Simulation summary

At the DFT-r2SCAN level, a neutral H interstitial in AgCo2GaF8 (space group Cmmm) (24-atom cell) (remark: not the ground state) shows a maximum atomic displacement in the host lattice of 0.611 Å.

At the DFT-HSE06 level, the monoclinic ScHf2Zn9 (100) surface (space group #12) (slab thickness = 8.4 Å) shows a work function φ of 3.99 eV.

According to PET-OMat-S (machine-learned potential), Ag2RhAu (space group Cmmm) has an isotropic shear modulus μ (Hill approximation) of 34.18 GPa, a Young's modulus (Voigt–Reuss–Hill average) of 93.88 GPa, a νH of 0.373, a vL (polycrystal) of 3.648 km/s, a transverse wave speed cT in a polycrystalline solid of 1.640 km/s and a Debye characteristic temperature from elastic data of 214.9 K.

According to SevenNet-l3i5 (machine-learned potential), Cs4CaF5 (space group I4/m) (remark: without LO-TO splitting) has a highest Γ-point phonon frequency of 325 cm⁻¹.

At the DFT-HSE06 level, the tetragonal Fe3PtNi2 (110) surface (space group #123) (slab thickness = 3.6 Å) shows a calculated bandgap of 0.00 eV.

At the DFT-HSE06 level, a neutral C vacancy (next to 3 Mo and 3 Zr) in Ti2ZrMoC4 (space group R3m) (32-atom cell, from the pure elements) (remark: doubtful: it includes the strain energy of another functional's geometry) shows a formation enthalpy of -0.03 eV.

At the r2SCAN+D3(BJ) level, a neutral Ge_i center in tetragonal MgVGe (space group #129) (supercell of 24 atoms) shows a N(E) within ~0.4 eV of EF of 0.303 states/eV per atom.

According to DFT-r2SCAN, a Lu_Nb center in hexagonal Nb3Se4 (space group #176) (1 in every 12 substituted) has a N(E) within ~0.4 eV of EF of 0.318 states/eV per atom.

At the rVV10+U level, a sheet of USbAsO6 (space group Cm) (2 layers) (remark: doubtful) shows an electron affinity of 3.57 eV.

At the r2SCAN0 level, a neutral Sb vacancy in Bi2Sb2SeTe5 (space group C2/m) (40-atom cell) shows a calculated largest gap near EF of 0.546 eV and a calculated HOMO-LUMO energy gap ΔEHL of 0.000 eV.

At the DFT-PBEsol level, the trigonal KMnVF6 (11-20) surface (space group #149) (slab thickness = 5.5 Å) shows an electron affinity of 2.99 eV.

According to DFT-PBEsol, tetragonal W3Mo3RhPt (space group #115) has a N(E) within ~0.4 eV of EF of 0.915 states/eV per atom.

According to SCAN, tetragonal IrCoNi2Al4 (space group #107) has a N(E) within ~0.4 eV of EF of 0.473 states/eV per atom.

At the DFT-HSE06 level, a neutral v_Ba center in tetragonal BaAgGa6 (space group #123) (supercell of 32 atoms) (remark: doubtful: the average over energy may be far from the value at the Fermi level itself, and can even change the other way) shows a N(E) within ~0.4 eV of EF of 0.252 states/eV per atom.

At the DFT-HSE06 level, trigonal Zn3SiGe2C3S3 (space group #157) shows a calculated bandgap of 2.44 eV.

At the DFT-HSE06 level, a neutral Cu-on-W antisite (next to 4 Ag and 8 Al) in W2Ag2CuAl3 (space group P4mm) (32-atom cell) shows a N(E) within ~0.4 eV of EF of 0.380 states/eV per atom.

According to DFT-HSE06, tetragonal Pd20AgAu3 (space group #139) has a calculated bandgap of 0.00 eV.

According to vdW-DF-cx, a Rh_Au center in A15 Nb3Au (1 in every 8 substituted) (remark: doubtful: it includes the strain energy of another functional's geometry) has an energy of substitution of -0.59 eV.

According to TASK, a neutral Fe_Ta center in cubic TaMoFe4 (space group #216) (supercell of 24 atoms) has a N(E) within ~0.4 eV of EF of 0.721 states/eV per atom, a spin polarization near the Fermi level of 12.15 %, a total spin moment ms of the cell of 43.23 μ_B and a largest local magnetic moment (spin contribution) of 3.095 μ_B.

According to DFT-r2SCAN, a (100) film of SrPt2ZnGe (about 9 Å thick (on the ordered crystal's own axes), with Ni for the outermost Pt) has a calculated bandgap of 0.00 eV.

At the DFT-r2SCAN level, RuCo3CuAl3 (space group P4mm) shows a N(E) within ~0.4 eV of EF of 0.560 states/eV per atom, a spin polarization near the Fermi level of -38.70 % and a largest local magnetic moment (spin contribution) of 2.002 μ_B.

According to DFT (LDA), a Sc_In center in B1 indium monoselenide (6.25% Sc doping) (remark: doubtful: the k-mesh, or the interpolation on it, may be too coarse) has a N(E) within ~0.4 eV of EF of 0.410 states/eV per atom.

At the HSE12s level, the monoclinic CoNiInSb (100) surface (space group #4) (slab thickness = 4.9 Å) (remark: doubtful) shows a work function φ of 4.31 eV.

According to DFT-r2SCAN, orthorhombic PdAu (space group #51) has a N(E) within ~0.2 eV of EF of 0.623 states/eV per atom and an average Fermi velocity of 4.062 10⁵ m/s.